Calculated properties

Crystal	Symmetry	Functional	Result
BrCuI3In	P1	r2SCAN + SOC	SOC-induced split-off energy of the valence band 0.30 eV; SOC-induced valence-band spin splitting 9 meV; k-linear spin-splitting coefficient of the valence band 0.19 eV Å; conduction-band spin splitting Δc 6 meV; k-linear conduction-band spin-splitting coefficient 0.30 eV Å
ordered Ge0.0625Si0.9375	P1	r2SCAN + SOC	SOC-induced split-off energy of the valence band 0.063 eV; SOC-induced valence-band spin splitting 0.00 meV; conduction-band spin splitting Δc 0.00 meV
vacancy-ordered double perovskite rubidium hexachloropalladate	-	r2SCAN + SOC	SOC-induced split-off energy of the valence band 0.068 eV; SOC-induced valence-band spin splitting 0.00 meV; k-linear spin-splitting coefficient of the valence band 0.00 eV Å; conduction-band spin splitting Δc 0.00 meV; k-linear conduction-band spin-splitting coefficient 0.00 eV Å
CaCd2Sb2	P-3m1	r2SCAN + SOC	SOC-induced split-off energy of the valence band 0.61 eV; SOC-induced valence-band spin splitting 0.00 meV; k-linear spin-splitting coefficient of the valence band 0.00 eV Å; conduction-band spin splitting Δc 0.00 meV; k-linear conduction-band spin-splitting coefficient 0.00 eV Å
CsP3Zn4	P4/mmm	r2SCAN + SOC	SOC-induced split-off energy of the valence band 0.052 eV; SOC-induced valence-band spin splitting 0.00 meV; k-linear spin-splitting coefficient of the valence band 0.00 eV Å; conduction-band spin splitting Δc 0.00 meV; k-linear conduction-band spin-splitting coefficient 0.00 eV Å
Ba2ScSbO6	Fm-3m	r2SCAN + SOC	SOC-induced split-off energy of the valence band 0.018 eV; SOC-induced valence-band spin splitting 0.00 meV; k-linear spin-splitting coefficient of the valence band 0.00 eV Å; conduction-band spin splitting Δc 0.00 meV; k-linear conduction-band spin-splitting coefficient 0.00 eV Å
CaS3Sr2	Immm	r2SCAN + SOC	SOC-induced split-off energy of the valence band 0.10 eV; SOC-induced valence-band spin splitting 0.00 meV; k-linear spin-splitting coefficient of the valence band 0.00 eV Å; conduction-band spin splitting Δc 0.00 meV; k-linear conduction-band spin-splitting coefficient 0.00 eV Å
BaCuSe3Y	Cmcm	r2SCAN + SOC	SOC-induced split-off energy of the valence band 0.21 eV; SOC-induced valence-band spin splitting 0.00 meV; k-linear spin-splitting coefficient of the valence band 0.00 eV Å; conduction-band spin splitting Δc 0.00 meV; k-linear conduction-band spin-splitting coefficient 0.00 eV Å
ordered AgInTe0.5Se1.5	C2	r2SCAN + SOC	SOC-induced split-off energy of the valence band 0.32 eV; SOC-induced valence-band spin splitting 7 meV; k-linear spin-splitting coefficient of the valence band 0.50 eV Å; conduction-band spin splitting Δc 6 meV; k-linear conduction-band spin-splitting coefficient 0.54 eV Å
Cd2HgSe3	Cc	r2SCAN + SOC	SOC-induced split-off energy of the valence band 0.31 eV; SOC-induced valence-band spin splitting 0.00 meV; k-linear spin-splitting coefficient of the valence band 0.09 eV Å; conduction-band spin splitting Δc 0.00 meV; k-linear conduction-band spin-splitting coefficient 0.05 eV Å
AgGaTe4Zn2	I-42m	r2SCAN + SOC	SOC-induced split-off energy of the valence band 0.74 eV; SOC-induced valence-band spin splitting 0.00 meV; k-linear spin-splitting coefficient of the valence band 0.14 eV Å; conduction-band spin splitting Δc 0.00 meV
ordered Cd0.25Zn0.75S	P-43m	r2SCAN + SOC	SOC-induced split-off energy of the valence band 0.056 eV; SOC-induced valence-band spin splitting 0.00 meV; conduction-band spin splitting Δc 0.00 meV